DFT results

When MgO (Fm-3m) is measured, the band gap is 7.83 eV. We ran HSE06@PBE on SOD-magnesium oxide and found that its computed minimum direct band gap is 4.577 eV.